First-principles data

[PET-OMat-S (machine-learned potential)] tetragonal Ni2AlGa (#123), keeping the Pd2AlGa lattice: lowest optical phonon frequency at Γ (imaginary shown as negative) = 61.31 cm⁻¹
[r2SCAN] tetragonal Cs2SnCl2I2 (#139), (100) biaxial strain, ε_∥ = +1.6%, ε_⊥ = 0: lowest optical phonon frequency at Γ (imaginary shown as negative) = -93.49 cm⁻¹
[r2SCAN] tetragonal BaCdIn3 (#119), [100] axis strained by +2%, remaining dimensions unchanged: lowest optical phonon frequency at Γ (imaginary shown as negative) = 27.83 cm⁻¹
[PBEsol] tetragonal BaAuZn2Si (#107): lowest optical phonon frequency at Γ (imaginary shown as negative) = 80.92 cm⁻¹, ρ_ph(300 K) in the ab plane = 19.66 uOhm cm, phonon contribution to the c-axis resistivity at 300 K = 15.11 uOhm cm, λ_e-ph = 0.415, electron mean free path λ (300 K) = 8.732 nm
[HSE06] tetragonal CaCu2SiSe4 (#121): lowest optical phonon frequency at Γ (imaginary shown as negative) = 42.63 cm⁻¹
[r2SCAN] rhombohedral In5AsSb4 (#160): lowest optical phonon frequency at Γ (imaginary shown as negative) = 26.51 cm⁻¹
[r2SCAN] tetragonal Cu3In3SiSe8 (#81): lowest optical phonon frequency at Γ (imaginary shown as negative) = 51.26 cm⁻¹
[r²SCAN+D3(BJ)] trigonal HfZrTiSe6 (#156), keeping the HfZrTiS6 lattice: lowest optical phonon frequency at Γ (imaginary shown as negative) = 32.85 cm⁻¹
[r2SCAN] orthorhombic NbInPb (#63), keeping the NbInSn lattice: lowest optical phonon frequency at Γ (imaginary shown as negative) = 54.13 cm⁻¹
[BEEF-vdW] tetragonal K2TeBr4 (#139): lowest optical phonon frequency at Γ (imaginary shown as negative) = 32.89 cm⁻¹
[HSE06] monoclinic Ag2CdSiS3Se (#8): lowest optical phonon frequency at Γ (imaginary shown as negative) = 39.80 cm⁻¹
[PBEsol] monoclinic Pb2HgSn3Se6 (#12), [010] axis strained by -3%, remaining dimensions unchanged: lowest optical phonon frequency at Γ (imaginary shown as negative) = 27.51 cm⁻¹
[r2SCAN] monoclinic MgAgAl4 (#12), +2.4% (001) biaxial strain: lowest optical phonon frequency at Γ (imaginary shown as negative) = 77.72 cm⁻¹
[AM05] tetragonal Cu2ZnBr4 (#111), under 1.5 GPa pressure: lowest optical phonon frequency at Γ (imaginary shown as negative) = 41.14 cm⁻¹
[PET-OMat-S (machine-learned potential)] orthorhombic Ta5Ru (#65), ε_[100] = +3%, uniaxial: lowest optical phonon frequency at Γ (imaginary shown as negative) = 98.55 cm⁻¹
[PET-OMAD-S (machine-learned potential)] InN, +1.5% shear, axes [1-100] and [0001]: lowest optical phonon frequency at Γ (imaginary shown as negative) = 79.31 cm⁻¹
[r2SCAN] tetragonal Rb2MgCl2Br2 (#139): lowest optical phonon frequency at Γ (imaginary shown as negative) = 49.91 cm⁻¹, orientationally averaged electronic relative permittivity ε_r,∞ = 2.657, directionally averaged long-wavelength refractive index = 1.630, birefringence (n_e − n_o) = 0.006
[PBEsol] tetragonal TiPtAu2 (#123): lowest optical phonon frequency at Γ (imaginary shown as negative) = 68.71 cm⁻¹
[r2SCAN] rhombohedral Ge3Sn6C (#160), under 6 GPa pressure: lowest optical phonon frequency at Γ (imaginary shown as negative) = 14.16 cm⁻¹
[PET-MAD-S 1.6 (machine-learned potential)] Be2CdZnSe4 (R3m): lowest optical phonon frequency at Γ (imaginary shown as negative) = 39.90 cm⁻¹
[BEEF-vdW] tetragonal Hg3Zn2Te5 (#119), ε_[001] = -1.2%, uniaxial (remark: doubtful: the result may have an error that comes from the set-up or the analysis): lowest optical phonon frequency at Γ (imaginary shown as negative) = -60.66 cm⁻¹
[HSEsol] orthorhombic PtPdAgMg (#47): lowest optical phonon frequency at Γ (imaginary shown as negative) = 108.9 cm⁻¹
[optB88-vdW] tetragonal Sb2O2Se (#139): lowest optical phonon frequency at Γ (imaginary shown as negative) = -51.03 cm⁻¹
[PBEsol] Ra2ZnF6 (P-3m1): lowest optical phonon frequency at Γ (imaginary shown as negative) = 53.28 cm⁻¹, orientationally averaged electronic relative permittivity ε_r,∞ = 2.814, directionally averaged long-wavelength refractive index = 1.677, birefringence (n_e − n_o) = -0.010